DFT results

Calculations on SrAg2SnSeS3 [P1] with r²SCAN and r²SCAN+rVV10 (remark: signs depend on the cell's orientation) yield a lattice-mediated part of the Pockels coefficient r43 of -2.29 pm/V, a lattice-mediated part of the Pockels coefficient r32 of -1.29 pm/V, a lattice-mediated part of the Pockels coefficient r53 of -1.73 pm/V, a lattice-mediated part of the Pockels coefficient r11 of 1.43 pm/V, a lattice-mediated part of the Pockels coefficient r62 of -1.37 pm/V and a lattice-mediated part of the Pockels coefficient r22 of 1.41 pm/V.